We ran dielectric-dependent PBE0 on the a-Hf0.9Sc0.1O1.67N0.19/GaN heterojunction (remark: a learned potential made the glass) and found that its calculated insulator gap is 5.246 eV.

We ran r²SCAN+rVV10 on LaOBr (2L) and found that its work of separation is 0.401 J/m², its shear stiffness is 58.9 GPa/nm and its gap between the layers' outermost nuclei is 2.130 Å.

We ran r²SCAN+rVV10 with HSE06 band edges on P-421m AgYTe2(100) on F-43m InP(110) and found that its valence offset (film less substrate) is 0.48 eV and its conduction offset (film less substrate) is 0.53 eV.

We ran r²SCAN+rVV10 on Pm-3m TmAu(100) on F-43m BP(110) and found that its shortest distance across is 2.43 Å and its interface dipole is -1.69 eV.